formula	symmetry	system	functional	remark	result
FeV2O5	Cmcm	-	r2SCAN+U shifted to the HSE06 gap	-	refractive index at 589 nm 1.49
CuPtRhS4	Imma	-	HSE06 + SOC	-	undoped Seebeck coefficient (a, 900 K) -507 μV/K; undoped Seebeck coefficient (b, 900 K) -588 μV/K; undoped Seebeck coefficient (c, 900 K) -561 μV/K
Al7 Au3 Gd1	R-3c	recoil-free γ-ray resonance absorption by gold-197	r²SCAN	-	quadrupole splitting (Au) -0.72 mm/s; field gradient Vzz (Au) -6.14 ×10²¹ V/m²
layered perovskite La2Ti2O7	P21	point defect Zr_La, Wyckoff 2a (0.28, 0.1, 0.61), at the chemical potential limit that most favors the defect	r2SCAN with HSE06 band edges	-	formation energy with Fermi level at valence band top (charge +1) -2.99 eV
Li1 P1	P21/c	CB electrons	HSE06 + SOC	-	highest power factor over relaxation time (300 K) 7.8 ×10¹⁰ W/(m K² s); highest power factor over relaxation time (600 K) 24 ×10¹⁰ W/(m K² s); highest power factor over relaxation time (900 K) 41 ×10¹⁰ W/(m K² s)
Ag1 Pt5 Si1	P4/mmm	-	r²SCAN	-	lowest plasmon 23.12 eV
Cu1 Ir1 La1 Zn1	R3m	-	r²SCAN	-	quadrupole coupling size (Ir) 508 MHz; highest NQR line (Ir) 254 MHz
Gd3 Mg1 O1	Pm-3m	-	r²SCAN	-	energy above hull 24 meV/atom; states at Fermi level 0.65 per eV per atom; unenhanced Sommerfeld coefficient 7.70 mJ/(mol K²)
BaZnGaF7	P21/c	interstitial H, in the growth that favours it most	r2SCAN with HSE06 band edges	-	formation energy with Fermi level in mid gap 0.46 eV
Cr2 Ga1 O8 Rb1	C2/m	T = 300 K	r²SCAN	-	median free path (heat carriers) 2.8 nm; median lifetime (heat carriers) 1.7 ps
CrN(100)/AlInAs2(001) [zincblende (100)] heterojunction	-	-	r2SCAN+rVV10 with HSE06 band edges	this method missed its lab check	valence offset (film less substrate) -0.54 eV; conduction offset (film less substrate) -0.33 eV
As1 In1 S3	Cmc21	point defect Gd_In, at the defect's most favorable μ limit	r2SCAN+rVV10 with HSE06 band edges	-	formation energy with Fermi level in mid gap 0.74 eV
Cr1 Cu1 F6	R-3	T = 300 K	r2SCAN+U	-	median free path (heat carriers) 30 nm; median speed (heat carriers) 3.6 km/s; median lifetime (heat carriers) 7.5 ps
BiIrS	P213	interstitial H	HSE06	further charges may be stable	transition level above valence band (+1/-1) 1.24 eV; transition level below conduction band (+1/-1) 0.16 eV
LaAgSnTe3	P21/m	-	HSE06 + SOC	-	undoped Seebeck coefficient (third, 900 K) -36 μV/K
Ga2 Ir2 Li2 Ta1 Ti1	P-4m2	-	r²SCAN	-	field gradient Vzz (Ir) 3.83 ×10²¹ V/m²; field gradient's asymmetry (Ir) 0.73; quadrupole coupling size (Ir) 75.6 MHz